harmonic transition-state theory on optB88-vdW//rev-vdW-DF2 predicts that SiH(CH$_{3}$)$_{3}$* → Si(CH$_{3}$)$_{3}$* + H* on Cp-precovered Mo(110) (2.3 Cp/nm²) (periodic surface cell of 1.75 square nanometres) (remark: the same calculation in rev-vdW-DF2 missed its lab check on clean surfaces' barriers; any barrier to entering the layer is left out; may be too fast, as any rise to the separated fragments isn't counted) has a log₁₀ of the reaction probability per gas-surface collision at 300 °C, without blocking by the layer of 0.0.
harmonic transition-state theory on r²SCAN+rVV10//rev-vdW-DF2 predicts that HCOOH* → CHOH* + O* on Cp-precovered Ru(0001) (1.3 Cp/nm²) (periodic surface cell of 1.59 square nanometres) (remark: the same calculation in rev-vdW-DF2 missed its lab check on clean surfaces' barriers; any barrier to entering the layer is left out) has a log₁₀ of the reaction probability per gas-surface collision at 300 °C, without blocking by the layer of -2.8.
harmonic transition-state theory on r²SCAN+rVV10//rev-vdW-DF2 gives the elementary step CH$_{3}$CH$_{2}$I* → CH$_{2}$CH$_{2}$I* + H* on CO-covered Ir(111) with 7.8 preadsorbed CO per nm² (periodic surface cell of 1.03 square nanometres) (remark: the same calculation in rev-vdW-DF2 missed its lab check on clean surfaces' barriers; the barrier may be too high, as the path starts above the reactants' lowest state; the layer rearranges into a higher form than its reference, and a lower one may exist) a log₁₀ of the reaction probability per gas-surface collision at 300 °C, without blocking by the layer of -8.8.
harmonic transition-state theory on RPBE//rev-vdW-DF2 gives the reaction HCOOH* → HCO* + OH* on Rh(111) precovered with 1.3 acac per nm² (1.57 nm² cell, acac: acetylacetonate) (remark: the barrier may be too high, as the path starts above the reactants' lowest state; any barrier to entering the layer is left out) a log₁₀ of the reaction probability per gas-surface collision at 300 °C, without blocking by the layer of -11.0.
harmonic transition-state theory on RPBE//rev-vdW-DF2 gives the Nb(CH$_{3}$)$_{3}$Cl$_{2}$* → Nb(CH$_{2}$)(CH$_{3}$)$_{2}$Cl$_{2}$* + H* step on Si-terminated NbSi$_{2}$(10-12) at a N(CH$_{3}$)$_{2}$ precoverage of 3.3 nm⁻² (periodic surface cell of 1.53 square nanometres) (remark: the layer rearranges into a higher form than its reference, and a lower one may exist; the search may have missed a lower arrangement of the layer; may be too fast, as any rise to the separated fragments isn't counted) a log₁₀ of the reaction probability per gas-surface collision at 300 °C, without blocking by the layer of -30.4.
harmonic transition-state theory on optB88-vdW//rev-vdW-DF2 predicts that the reaction Cu(hfac)(vtms)* → Cu(hfac)* + vtms* on Al-terminated θ-CuAl2(001) precovered with 21.9 Cu per nm² (1.83 nm² cell, hfac: hexafluoroacetylacetonate, vtms: vinyltrimethylsilane, SiC5H12) (remark: the same calculation in rev-vdW-DF2 missed its lab check on clean surfaces' barriers; the surface itself rearranges; counts from the reactant's rearranged layer; the layer is metastable; may be too fast, as any rise to the separated fragments isn't counted) has a log10 of the fraction of gas-phase collisions with the surface that lead to reaction at 300 °C of 0.0.
harmonic transition-state theory on optB88-vdW//rev-vdW-DF2 predicts that the reaction Ni(tmeda)Cl2* → Ni(tmeda)Cl* + Cl* on Al/Ni-terminated NiAl(110) precovered with 5.5 C2H5 per nm² (1.64 nm² cell, tmeda: tetramethylethylenediamine) (remark: the same calculation in rev-vdW-DF2 missed its lab check on clean surfaces' barriers; the layer has a lower arrangement that the search missed; the saddle has no imaginary mode on a rigid slab; the layer rearranges into a higher form than its reference, and a lower one may exist; the search may have missed a lower arrangement of the layer; any barrier to entering the layer is left out; may be too fast, as any rise to the separated fragments isn't counted) has a log₁₀ of the reaction probability per gas-surface collision at 300 °C, without blocking by the layer of 0.0.
harmonic transition-state theory on RPBE//rev-vdW-DF2 gives the reaction Ni(tmeda)Cl2* → Ni(tmeda)Cl* + Cl* on Ni/Si-terminated NiSi(111) precovered with 2.6 Si per nm² (1.54 nm² cell, tmeda: tetramethylethylenediamine) (remark: the surface itself rearranges; may be too fast, as any rise to the separated fragments isn't counted; may be bound too weakly, as this method favours another spin; further bonds break past the saddle) a log10 of the fraction of gas-phase collisions with the surface that lead to reaction at 300 °C of -6.8.
harmonic transition-state theory on optB88-vdW//rev-vdW-DF2 predicts that the reaction SiH2Cl2* → SiHCl2* + H* on Si-terminated tetragonal WSi2(112) precovered with 12.9 O per nm² (1.24 nm² cell) (remark: the same calculation in rev-vdW-DF2 missed its lab check on clean surfaces' barriers; the barrier may be too high, as the path starts above the reactants' lowest state; the surface itself rearranges; the layer rearranges into a higher form than its reference, and a lower one may exist; may include a further rebuilding of the surface) has a log₁₀ of the reaction probability per gas-surface collision at 300 °C, without blocking by the layer of -16.6.
harmonic transition-state theory on RPBE//rev-vdW-DF2 predicts that the reaction CoH(PF3)4* → Co(PF3)4* + H* on Co/Si-terminated CoSi(100) precovered with 5.1 P per nm² (1.56 nm² cell) has a log10 of the fraction of gas-phase collisions with the surface that lead to reaction at 300 °C of -21.4.
harmonic transition-state theory on rev-vdW-DF2 gives the reaction RhCl(CO)2* → Rh(CO)2* + Cl* on Al/Rh-terminated RhAl(110) precovered with 15.8 Rh per nm² (1.01 nm² cell) (remark: this method missed its lab check on clean surfaces' barriers; may be too fast, as any rise to the separated fragments isn't counted) a log10 of the fraction of gas-phase collisions with the surface that lead to reaction at 300 °C of 0.0.
harmonic transition-state theory on rev-vdW-DF2 predicts that the reaction SiH4* → SiH3* + H* on Si-terminated IrSi(011) (axes b < a < c) precovered with 2.5 CH2CHCH2 per nm² (periodic surface cell of 1.57 square nanometres) (remark: this method missed its lab check on clean surfaces' barriers; any barrier to entering the layer is left out) has a log₁₀ of the reaction probability per gas-surface collision at 300 °C, without blocking by the layer of -1.6.